First-principles data

compound, symmetry, system, theory, remark, result
transition state of the gas-phase oxidative addition RhCp + PH3 → RhH(PH2)Cp, -, "reaction path with spin multiplicity 3, step 2 of 2", ωB97X-D3(BJ), -, P-H distance (bond that the reaction breaks) 2.05 Å; P-H Mayer bond order (bond that the reaction breaks) 0.28; Rh-P distance (bond that the reaction forms) 2.21 Å; Rh-P Mayer bond order (bond that the reaction forms) 1.00; Rh-H distance (bond that the reaction forms) 1.59 Å; Rh-H Mayer bond order (bond that the reaction forms) 0.68
"bare, distorted (100) surface of cubic TaN", -, "O atom (in OS; bonded to S, and to Ta of the surface) of reacted SOCl2 (split into OS (on Ta) and 2 × Cl (on Ta)), at a coverage of 0.65/nm²", r²SCAN ΔSCF on r²SCAN+rVV10 geometries, "not checked against measurements; the thin slab distorts; the surface is metastable, as it has a lower form; the slab is probably too thin, so it may be 0.4 eV off; other products may be lower", "core-level O 1s binding-energy shift (relative to O bonded to S in gaseous SOCl2, after adding the adsorbate-free surface's work function) -5.08 eV; initial-state part of the O 1s shift (relative to O bonded to S in gaseous SOCl2, after adding the adsorbate-free surface's work function) -1.82 eV; final-state (screening) part of the O 1s shift (relative to O bonded to S in gaseous SOCl2, after adding the adsorbate-free surface's work function) -3.26 eV"
a-InGaO (In:Ga = 1:1), -, "O atom (bonded to 1 In and 2 Ga; 2.08 Å from the defect) at an O vacancy holding two H (charge +2; as one H on metal and a hydroxyl; the missing O was bonded to 2 In and 1 Ga; nearest metals Ga at 1.8 Å, In at 2.3 Å, In at 2.9 Å, In at 3.7 Å and Ga at 3.7 Å)", r2SCAN meta-GGA, "such values missed their lab check; a learned potential made the glass; the sign means little, as η is near 1", quadrupole coupling C_Q of ¹⁷O 3.41 MHz; field-gradient asymmetry η 0.98
hafnium oxide, No. 29, "silicon–titanium complex (Si_{Hf}–Ti_{Hf}), charge -3, spin 3/2, about C1 symmetry, nucleus: O with 1 Si at 1.67 Å, 1 Hf at 2.11 Å and 1 Ti at 2.20 Å, 2.2 Å from the atom with the most spin", DD-PBE0 on HSE06 geometries, "a state with opposed spins is lower; the ground state is unsure; the electron may be partly the host's own; the sign means little, as η is near 1", quadrupole coupling eQVzz/h of ¹⁷O -2.92 MHz
a free-standing (-111) film of 6 cation layers cut from monoclinic (P21/c) Hf0.5Zr0.5O2, -, "Hf and Zr in alternate planes, bare, doped with 2 Dy for Hf and 1 O vacancy per 44 Å² cell, dopants in the second cation layer", PBEsol on r²SCAN+rVV10 geometries, not checked against measurements; includes a move of the O vacancy to the surface, solution energy (taking up bixbyite Dy2O3 and giving off monoclinic HfO2) 0.170 eV per Dy; change on doping in the vacuum-level step (face near the dopants minus far face) -0.37 eV
HfZrO4, Pc, "C on O's site next to W on Hf's site, polar orthorhombic phase, Hf and Zr in alternate (001) planes, charge 0, at a 3-fold site of O, C1 symmetry", r2SCAN meta-GGA, -, bond length C-W (at the defect) 1.781 Å; net spin moment 0 μB
clean Al(111), -, "surface Al atom (bonded to 6 Al, and to W of the adsorbate; level with the adsorbate-free surface's top heavy atom) beside the adsorbed product of the step WCl4* → WCl3* + Cl* (earlier: WCl5 dissociates at its bond to Cl), at a coverage of 0.91/nm²", r²SCAN+rVV10, the product may have lower forms, shortest bond length Al-Al 2.64 Å; longest bond length Al-Al 3.01 Å; bond length Al-W (to the adsorbate) 2.55 Å
clean Ir(111), -, "surface Ir atom (bonded to 9 Ir, and to W of the adsorbate; level with the adsorbate-free surface's top heavy atom) beside the adsorbed product of the step W(CO)6 → W(CO)5* + CO*, at a coverage of 0.98/nm²", r²SCAN ΔSCF on r²SCAN+rVV10 geometries, "its lab check passed, but had no case like this; the product may have lower forms", "core-level Ir 4f7/2 binding energy (from the Fermi level, calibrated to one measured line) 60.42 eV; core-level Ir 4f7/2 binding-energy shift (relative to the substrate's own line) -0.39 eV; initial-state part of the Ir 4f7/2 shift (relative to the substrate's own line) -0.42 eV; final-state (screening) part of the Ir 4f7/2 shift (relative to the substrate's own line) 0.03 eV"
zircon-type hafnium silicate, -, substitutional rhenium on the hafnium site, HSE06 hybrid DFT, -, emission width at 300 K (electron capture at charge +1) 0.89 eV
wurtzite GaN, P63mc, "Ca on Ga's site next to Cd on Ga's site, charge -1, spin 1/2, about Cs symmetry, nucleus: N with 4 Ga at 1.93 to 1.96 Å, 2.91 Å from the atom with the most spin, mean of 2 alike", r²SCAN on HSE06 geometries, -, quadrupole coupling eQVzz/h of ¹⁴N 0.31 MHz; net spin on the atom (in its Voronoi cell) 0.040 electrons
NbSi2, P6222, Mo migration by the interstitial mechanism, r2SCAN meta-GGA, -, Bader charge of Mo (in the lowest state) -0.14 e; magnetic moment of Mo (in the lowest state) 0 μB; relaxation volume (in the lowest state) 20.0 Å³; shortest Mo-Si distance (in the lowest state) 2.34 Å; shortest Mo-Nb distance (in the lowest state) 2.56 Å
CrO2Cl2···SiCl3 pre-reaction complex for gas-phase abstraction leading to CrO2Cl + SiCl4, -, calculated as a doublet, PBE0-D3(BJ)//ωB97X-D3(BJ), not checked against measurements, enthalpy at 298 K relative to the separated reactants -9.5 kJ/mol
oxygen vacancy with an added fluorine atom near the interface of Al2O3 deposited on cation-terminated In0.5Ga0.5As(001), -, "In0.5Ga0.5As side, 0.1 Å from interface 1, i.e. the upper (001) face of In0.5Ga0.5As with cation termination meeting Al2O3", HSE06 hybrid DFT, one site in one model; one charge is only metastable; includes a wider rearrangement of the stack; this method missed its lab check, transition level above valence band of In0.5Ga0.5As (+1/0) 1.25 eV; transition level above valence band of In0.5Ga0.5As (+1/-1) 1.03 eV; transition level above valence band of In0.5Ga0.5As (0/-1) 0.81 eV
In2O3 with an amorphous structure, -, "In atom (bonded to 6 O; to 7 O without the defect; 2.32 Å from the defect) at an O vacancy (charge +2; the missing O was bonded to 4 In; nearest metals In at 2.1 Å, In at 2.3 Å, In at 2.6 Å, In at 2.7 Å and In at 3.3 Å)", r2SCAN meta-GGA, "not checked against measurements; a learned potential made the glass; without the cell's charged background, about 0.2 eV higher per unit of positive charge; with the core hole its sign may differ", initial-state In 1s binding-energy shift (relative to its element's mean in the defect-free film) -0.10 eV; initial-state In 1s binding-energy shift (relative to the same atom without the defect) 0.15 eV
palladium interstitial in amorphous Ti35Al15N50, -, "inserted into the largest voids, then relaxed, average over sites", RPBE on r²SCAN geometries, the same calculation in r2SCAN missed its lab check; a learned potential made the glass; other atoms move most in some hops; the glass settled further at some sites; single hops understate the barrier to diffusion, barrier of the easiest single hop 1.23 eV; solution energy at the easiest hop's saddle (against bulk Pd) 2.06 eV
nickel interstitial in amorphous HfSiO4, -, "q = 0, average of the lowest-energy sites of the cells", r2SCAN meta-GGA, a learned potential made the glass, Bader charge of Ni 0.26 e; net spin moment 0.0 μB